Calculated properties

Crystal; Symmetry; System; Method; Magnetization M [Bohr magnetons per atom]
CdMnTe2; Cm; +1% biaxial strain in the (001) plane; DFT (PBEsol); 0.00